DFT results

Q: What does r2SCAN+rVV10//rev-vdW-DF2 give for AlI adsorbed on Al/Ni-terminated NiAl(110) precovered with 10.7 O per nm² (0.94 nm² cell) (remark: the same calculation in rev-vdW-DF2 missed its lab check on clean surfaces; the surface itself rearranges)?
A: The E_ads (negative if bound) is -4.38 eV and the E_ads − E_ads(clean surface), positive if weaker is -1.42 eV.